Compound; Case; Method; Closest Ni(ads)–Al(surf) contact [Å]; Closest C(ads)–Al(surf) contact [Å]; Closest N(ads)–Al(surf) contact [Å]; Length of the longest C-C bond within the adsorbed species [Å]; Maximum C–N bond distance in the adsorbate [Å]; Ni–C bond length in the adsorbate [Å]
Ni(CH3CH(CH3)NC(CH3)NC(CH3)CH3)(iPr-amd) adsorbed on Al-terminated NiAl(100); iPr-amd: N,N'-diisopropylacetamidinate; rev-vdW-DF2; 2.41; 2.09; 1.91; 1.53; 1.52; 2.12